Calculated properties

With detailed balance with unit sticking on rev-vdW-DF2, we obtain for the Si-terminated MoSi$_2$(10$\bar{1}$1) slab (hexagonal bulk structure) with SiBrI$_3$ adsorbed (remark: this method missed its lab check on binding energies) a log10 of the desorption rate constant in s⁻¹ at 200 °C of 10.5, a log10 of the desorption rate constant in s⁻¹ at 300 °C of 11.6 and a log10 of the desorption rate constant in s⁻¹ at 400 °C of 12.4.

With r2SCAN-D4//ωB97X-D3(BJ), we obtain for the gas-phase reaction MoH2Cp2 + SiCl(OSiH3)3 → MoH2CpCl + Si(OSiH3)3(cyclo[CHCHCHCHCH]) (second reactant: a molecular model of a chloride; surface modeled: silica) (remark: not checked against measurements) a H(products) − H(reactants) at 298 K of 184.2 kJ/mol.

Calculations on the gas-phase formation of CuH and AlH$_2$I from CuI and AlH$_3$ via ligand exchange with collision-limit rate theory on PW6B95-D3(BJ)//ωB97X-D3(BJ) (remark: not checked against measurements; no saddle was found, and the real rate may be far lower; the pair may be trapped as a complex) yield a log10 k$_∞$ at 100 °C (upper limit, k$_∞$ in cm³ molecule⁻¹ s⁻¹) of -11.1, a log10 k$_∞$ at 200 °C (upper limit, k$_∞$ in cm³ molecule⁻¹ s⁻¹) of -10.6, a log10 k$_∞$ at 300 °C (upper limit, k$_∞$ in cm³ molecule⁻¹ s⁻¹) of -10.3 and a log10 k$_∞$ at 400 °C (upper limit, k$_∞$ in cm³ molecule⁻¹ s⁻¹) of -10.1.

With r2SCAN on r2SCAN+rVV10 geometries, we obtain for an N atom (in C6H17N3Si; bonded to 2 C and Si, and to W of the surface; N-C 1.47 to 1.48 Å, N-Si 1.85 Å, N-surface W 2.31 Å) of reacted SiH(NMe2)3 (split into C6H18N3Si (on W) and H (on W)) on clean W(110) surface (surface coverage 0.88 nm⁻²) (remark: other products may be lower) a Bader atomic charge q(N) in the electronic ground state of -1.49 e, a Bader charge on N in the core-hole state, including the charge of the hole of -1.31 e and an adsorbate Bader electron gain in the core-hole state (overstates charge transfer) of 0.61.

With ωB97M-V//ωB97X-D3(BJ), we obtain for gas-phase negative ion formation via e⁻ + AlFBr → AlBr⁻ + F (remark: not checked against measurements) a minimum energy thermochemically required for the reaction at 0 K of 4.32 eV.

With RPBE, we obtain for a single Sc vacancy at the Sc-terminated (100) surface of C15 Al$_2$Sc (bulk-truncated surface, most stable termination) (remark: the same calculation in r2SCAN missed its lab check on pure metals' adatoms; may include the magnetism of the slab's underside; uses lower magnetic states in which it wasn't relaxed; this ideal face wouldn't be stable in equilibrium) an activation energy for migration along the faster of two orthogonal surface axes of 1.89 eV and a migration barrier E$_m$ along the slower of two orthogonal in-plane axes of 2.74 eV.

With a collision-limit estimate on CCSD(T)//PBE0-D3(BJ), we obtain for the gas-phase reaction GaCl3(NH2Me) → GaCl3 + MeNH2 (remark: not checked against measurements) a log₁₀ of the upper-bound high-pressure-limit rate coefficient in s⁻¹ at 200 °C of 1.5, a log₁₀ of the upper-bound high-pressure-limit rate coefficient in s⁻¹ at 300 °C of 4.4 and a log₁₀ of the upper-bound high-pressure-limit rate coefficient in s⁻¹ at 400 °C of 6.4.

Calculations on the V$_\text{N}$-Sn$_\text{Ga}$ complex in GaN (total spin moment of 1 μB in the +1 charge state and 0 μB in the 0 charge state) with DD-r2SCAN + one-dimensional multiphonon theory with HSE06 coupling (remark: a lower electronic state was found; from an extrapolated curve; such values missed their lab check badly, and real capture can be far faster) yield a direct multiphonon electron capture cross-section at 300 K, charge state +1 of 3.7e-14 cm².

Calculations on the reaction Ru(C5H5)(CO)2* + H2 → RuH(C5H5)(CO)2* + H* (with that H on an atom that held the fragment, and then RuC7H6O2 leaves to the gas) on amorphous SiO2 with 4.1 OH per nm², carrying the product of O-H* + RuCpEt(CO)2 → O-Ru(C5H5)(CO)2* + C2H6 (10 Pa gas pressure, 1.45 nm² cell) with transition-state theory on optB88-vdW//r2SCAN+rVV10 (remark: not checked against measurements; an upper limit; one patch of a glass that a learned potential made; the precursor's own reaction is doubtful; the slab has a lower form) yield a log10(net TOF / s⁻¹) at 150 °C, without competing reactions of -9.3, a log10(net TOF / s⁻¹) at 250 °C, without competing reactions of -6.8, a log10(net TOF / s⁻¹) at 350 °C, without competing reactions of -5.1 and a log10(net TOF / s⁻¹) at 450 °C, without competing reactions of -3.8.

Calculations on the H$_\text{i}$-F$_\text{O}$ complex in monoclinic HfO$_2$ (charge +1, spin 1/2, on the O site with 3 Hf at a mean 2.08 Å, about C1 symmetry, nucleus: Hf with 7 O at 2.05 to 2.24 Å, 3.34 Å from the atom with the most spin) with r2SCAN on HSE06 geometries (remark: this charge is never the stable one) yield a spin density integrated over the atom's Voronoi cell of 0.033 electrons.

With LAK + Boltzmann transport with a constant relaxation time, we obtain for monoclinic Ca$_2$Pt$_2$Ge in #15 (r2SCAN-relaxed structure, b < c < a) (remark: the same calculation in r2SCAN missed its lab check on Hall coefficients for a constant mean free path; the mean Hall coefficient's sign depends on the scattering that is assumed; so anisotropic that a polycrystal's value can lie far from the mean) a directionally averaged low-field Hall coefficient R$_0$ at T = 295 K of 0.739 ×10⁻¹⁰ m³/C.

Calculations on a Cl atom (bonded to Mo; accepting an H bond from O) of intact adsorbed MoOCl4 on (0001)-oriented α-Al$_2$O$_3$ with its surface hydroxylated to 15.3 bridging OH per nm² (surface coverage 0.73 nm⁻²) with PBEsol ΔSCF on r2SCAN+rVV10 geometries (remark: not checked against measurements; a bond of the surface opens; less sure, as electrons probably drifted into a level that the hole pulls down) yield a Cl 2p3/2 core-electron binding energy shift (ΔCEBE) relative to Cl bound to Mo in an isolated MoOCl$_4$ molecule of -3.50 eV.

With r²SCAN, we obtain for lead-doped tetragonal HfO$_2$ (space group P42/nmc) with Pb on 9.38% of its cation sites and compensating vacancies on 4.69% of its O sites (σ = 0, single SQS configuration, Hf$_{29}$Pb$_3$O$_{61}$) (remark: not checked against measurements; the tetragonal cell is distorted, and is tetragonal only on average) a ⟨ε$_∞$⟩ of 4.87.

Calculations on the first transition state in the aqueous cleavage of the Si-N bond of Si(NH2)2(OH)-NHSiH3 (a cluster model of silicon nitride) by H3PO4 with H3O⁺ (3 further explicit waters, etchant at 1 mol/L, its parts already together, associative path; at this point: Si-O forms) with B3LYP-D4/C-PCM yield a Si(central)–N(leaving) bond length of 1.678 angstrom, an imaginary-mode frequency ν$_i$ (magnitude) of 61 cm^-1, a bond-forming Si–O distance of 2.845 angstrom and an angle between the incoming and leaving groups at the reaction center of 80 deg.

Calculations on one O2 molecule on free-standing monolayer 1H-WS2 with two S vacancies, one in each face and as close as they can be (physically adsorbed) with HSE06-D3(BJ) on r2SCAN+rVV10 geometries (remark: the molecule can also react with the sheet) yield a net magnetic moment of 2 Bohr magnetons and a computed band gap at Γ for a periodic sheet of 79 atoms of 1.82 eV.

With HSE, we obtain for As on Si's site next to Zn on Si's site in diamond cubic Si in Fd-3m (charge 0, spin 1/2, about Cs symmetry, nucleus: Si with 4 Si at 2.35 to 2.36 Å, 3.81 Å from the atom with the most spin, mean of 2 alike, the lower in isotropic coupling's size of 2 such) a spin density integrated over the atom's Voronoi cell of 0.016 electrons, an integrated s spin density inside the atomic PAW sphere of 0.001 electrons and a p-orbital spin population in the atom's PAW sphere of 0.007 electrons.